HSE06 run on tetragonal CaSnSe2 (space group P4/mmm, tetragonal) (remark: doubtful) finished: energy of mixing ΔE_mix (reference states: SnSe and CaSe, both in space group Fm-3m) = 0.757 meV atom⁻¹